We ran DFT (PBEsol) on the (100) surface plane of Ca2MgO3 [Immm] (9.7 Å film) and found that its electron affinity is 1.8 eV.